First-principles data

formula, symmetry, system, functional, mean atomic volume [Å^3/atom]
rhombohedral Cu2ZrCl6, "R3, rhombohedral", -, r²SCAN+D3(BJ), 23.0
orthorhombic VCrPt4, "Pmmm, orthorhombic", under uniaxial strain of -3% in the [010] direction, PBEsol, 13.9
orthorhombic Pd2Ag2Al, "Fmmm, orthorhombic", -, r²SCAN-L, 15.8
monoclinic Sr2PdPtH8, "C2/m, monoclinic", -, r²SCAN+D3(BJ), 12.0